When Zn$_2$Cd$_2$SeTe$_3$ (R3m, rhombohedral) (2 + 2 superlattice) is calculated with CAM-B3LYP (remark: doubtful: differences from other cells or methods may come from unequal k-meshes, smearings or other settings), the absorption edge at α = 10 μm⁻¹ is 4.813 eV, the reflectance at 589 nm is 16.20 %, the real refractive index (589 nm) is 2.347, the extinction coefficient at 589 nm is 0.000, the real refractive index (193 nm) is 3.455 and the extinction coefficient at 193 nm is 1.028. When La4Se3S3 (Pm) (1 + 1 superlattice) is calculated with r2SCAN meta-GGA, the absorption edge at α = 10 μm⁻¹ is 2.845 eV, the reflectance at 589 nm is 24.16 %, the real refractive index (589 nm) is 2.931, the extinction coefficient at 589 nm is 0.069, the real refractive index (193 nm) is 2.055 and the extinction coefficient at 193 nm is 1.977. We ran TM on Mg2C (Fm-3m) and found that its absorption edge at α = 10 μm⁻¹ is 2.257 eV, its reflectance at 589 nm is 32.90 %, its real refractive index (589 nm) is 3.673, its extinction coefficient at 589 nm is 0.238, its real refractive index (193 nm) is 2.362 and its extinction coefficient at 193 nm is 2.268. We ran evGW0@r2SCAN on Al$_2$SeSBrCl (Pm, monoclinic) (2 + 2 superlattice) and found that its absorption edge at α = 10 μm⁻¹ is 6.523 eV, its reflectance at 589 nm is 10.23 %, its real refractive index (589 nm) is 1.941, its extinction coefficient at 589 nm is 0.000, its real refractive index (193 nm) is 2.609 and its extinction coefficient at 193 nm is 0.115. When GeS$_2$ (P4$_2$/nmc, tetragonal) is calculated with HSE06+D3(BJ), the absorption edge at α = 10 μm⁻¹ is 4.387 eV, the reflectance at 589 nm is 18.57 %, the real refractive index (589 nm) is 2.515, the extinction coefficient at 589 nm is 0.000, the real refractive index (193 nm) is 3.133 and the extinction coefficient at 193 nm is 2.134. When GeS2 (amorphous) is measured, the refractive index is 2.1635 (at 532 nm). We ran r2SCAN meta-GGA on LaKF$_4$ (P4/mmm, tetragonal) and found that its absorption edge at α = 10 μm⁻¹ is 7.713 eV, its reflectance at 589 nm is 4.224 %, its real refractive index (589 nm) is 1.517, its extinction coefficient at 589 nm is 0.000, its real refractive index (193 nm) is 1.673 and its extinction coefficient at 193 nm is 0.000. When Y$_2$TaNbO$_8$ (I$\bar{4}$, tetragonal) (1 + 1 superlattice) is calculated with DFT (PBEsol), the absorption edge at α = 10 μm⁻¹ is 4.313 eV, the reflectance at 589 nm is 16.30 %, the real refractive index (589 nm) is 2.354, the extinction coefficient at 589 nm is 0.000 and the real refractive index (193 nm) is 2.687. We ran N12-SX on RbAuC$_2$ (P4/mmm, tetragonal) and found that its absorption edge at α = 10 μm⁻¹ is 3.007 eV, its reflectance at 589 nm is 12.94 %, its real refractive index (589 nm) is 2.124, its extinction coefficient at 589 nm is 0.000, its real refractive index (193 nm) is 1.288 and its extinction coefficient at 193 nm is 0.678. When RbCuC2 (P42/mmc) is calculated with DFT (PBEsol), the absorption edge at α = 10 μm⁻¹ is 2.249 eV, the reflectance at 589 nm is 20.24 %, the real refractive index (589 nm) is 2.620, the extinction coefficient at 589 nm is 0.186, the real refractive index (193 nm) is 1.562 and the extinction coefficient at 193 nm is 0.526. We ran HSE06 hybrid DFT on SnGeSe4 (I-4) (1 + 1 superlattice) and found that its absorption edge at α = 10 μm⁻¹ is 2.828 eV, its reflectance at 589 nm is 23.22 %, its real refractive index (589 nm) is 2.860, its extinction coefficient at 589 nm is 0.000, its real refractive index (193 nm) is 1.996 and its extinction coefficient at 193 nm is 1.790. When TlAgS (P4/nmm, tetragonal) is calculated with DFT (PBEsol), the absorption edge at α = 10 μm⁻¹ is 0.976 eV, the reflectance at 589 nm is 39.49 %, the real refractive index (589 nm) is 3.867, the extinction coefficient at 589 nm is 1.370, the real refractive index (193 nm) is 1.480 and the extinction coefficient at 193 nm is 2.194. When reidite (ZrSiO4) (I41/a) is calculated with HSE06 hybrid DFT, the absorption edge at α = 10 μm⁻¹ is 6.180 eV, the reflectance at 589 nm is 10.70 %, the real refractive index (589 nm) is 1.972, the extinction coefficient at 589 nm is 0.000, the real refractive index (193 nm) is 2.436 and the extinction coefficient at 193 nm is 0.357. Measurements on ZrSiO4 (zircon, I41/amd) find a refractive index of 1.923 (white light). We ran DFT (PBEsol) on cubic BAs and found that its absorption edge at α = 10 μm⁻¹ is 3.345 eV, its reflectance at 589 nm is 30.37 %, its real refractive index (589 nm) is 3.455, its extinction coefficient at 589 nm is 0.000, its real refractive index (193 nm) is 2.296 and its extinction coefficient at 193 nm is 3.272. Experiment gives it a refractive index of 3.29 (zincblende, 298 K). When Cd$_4$S$_2$SeTe (I$\bar{4}$, tetragonal) is calculated with DFT (PBEsol), the absorption edge at α = 10 μm⁻¹ is 2.334 eV, the reflectance at 589 nm is 25.10 %, the real refractive index (589 nm) is 2.952, the extinction coefficient at 589 nm is 0.382, the real refractive index (193 nm) is 2.045 and the extinction coefficient at 193 nm is 1.822. We ran r2SCAN meta-GGA on Cs$_3$Rb$_3$TeSe$_5$ (P31m, trigonal) (2 + 2 superlattice) and found that its absorption edge at α = 10 μm⁻¹ is 3.541 eV, its reflectance at 589 nm is 11.75 %, its real refractive index (589 nm) is 2.043, its extinction coefficient at 589 nm is 0.029, its real refractive index (193 nm) is 1.336 and its extinction coefficient at 193 nm is 1.321. We ran HSE06 hybrid DFT on ordered Zr$_{0.5}$Hf$_{0.5}$O$_2$ (I4$_1$/a, tetragonal) (remark: doubtful: a label or description may not fit the structure that was computed) and found that its absorption edge at α = 10 μm⁻¹ is 6.193 eV, its reflectance at 589 nm is 13.19 %, its real refractive index (589 nm) is 2.141, its extinction coefficient at 589 nm is 0.000, its real refractive index (193 nm) is 2.877 and its extinction coefficient at 193 nm is 0.253.